With scalar-relativistic ωB97M-V, we obtain for a single gas-phase pair of neutral P and Ga atoms (lowest-energy spin-unrestricted solution found) (remark: unlike r2SCAN's) a net number of unpaired spins at a separation of 1.8 Å of 0.00.